| Compound | Space group | Method | Remark | Calculated conduction band minimum relative to the small hole polaron level, with any spin-orbit correction to E_g [eV] |
|---|---|---|---|---|
| BaI2 | P42/mnm | derived from HSE06, and from the study of self-trapping (r²SCAN, with the carrier's self-interaction removed), with any spin-orbit correction | - | 2.46 |
| triclinic Rb6In2NHS5 | P1 | derived from HSE06, and from the study of self-trapping (r²SCAN+rVV10, with the carrier's self-interaction removed), with any spin-orbit correction | - | 1.66 |
| monoclinic KSiH3S | C2/m | derived from HSE06, and from the study of self-trapping (r²SCAN+rVV10, with the carrier's self-interaction removed), with any spin-orbit correction | - | 2.68 |
| Rb6SbTe5O11F7 | P-1 | derived from HSE06, and from the study of self-trapping (r²SCAN+rVV10, with the carrier's self-interaction removed), with any spin-orbit correction | - | 1.54 |
| monoclinic SnF3 | C2/c | derived from HSE06, and from the study of self-trapping (r²SCAN, with the carrier's self-interaction removed), with any spin-orbit correction | - | 1.86 |
| cubic Rb8Na3InAl4F24 | Pm-3m | derived from HSE06, and from the study of self-trapping (r²SCAN, with the carrier's self-interaction removed), with any spin-orbit correction | - | 1.84 |
| rhombohedral Dy15SbO24 | R3 | derived from HSE06, and from the study of self-trapping (r²SCAN, with the carrier's self-interaction removed), with any spin-orbit correction | 4f levels left out | 1.68 |
| monoclinic ordered Cs0.5Rb0.5CO2 | P21/c | derived from HSE06, and from the study of self-trapping (r²SCAN+rVV10, with the carrier's self-interaction removed), with any spin-orbit correction | - | 3.00 |
| Zn8(NH2)3(OH)2F11 | P1 | derived from HSE06, and from the study of self-trapping (r²SCAN, with the carrier's self-interaction removed), with any spin-orbit correction | - | 2.57 |
| K2Ba(O2)2 | C2/m | derived from HSE06, and from the study of self-trapping (r²SCAN, with the carrier's self-interaction removed), with any spin-orbit correction | - | 1.76 |
| triclinic BaTeO2F4 | P1 | derived from HSE06, and from the study of self-trapping (r²SCAN, with the carrier's self-interaction removed), with any spin-orbit correction | - | 1.87 |
| tetragonal KTeOF5 | P4/nmm | derived from HSE06, and from the study of self-trapping (r²SCAN+rVV10, with the carrier's self-interaction removed), with any spin-orbit correction | - | 2.26 |
| monoclinic RaSr2(O2)3 | C2/m | derived from HSE06, and from the study of self-trapping (r²SCAN, with the carrier's self-interaction removed), with any spin-orbit correction | - | 1.65 |
| Sm3Sc(HO2)(SeO4)4(OH)3·4H2O | P1 | derived from HSE06, and from the study of self-trapping (r²SCAN+rVV10, with the carrier's self-interaction removed), with any spin-orbit correction | 4f levels left out | 1.59 |
| monoclinic Na3HI2 | C2/c | derived from HSE06, and from the study of self-trapping (r²SCAN+rVV10, with the carrier's self-interaction removed), with any spin-orbit correction | - | 0.81 |
| triclinic K3AgMg4(AsO4)4·4H2O | P1 | derived from HSE06, and from the study of self-trapping (r²SCAN, with the carrier's self-interaction removed), with any spin-orbit correction | - | 1.86 |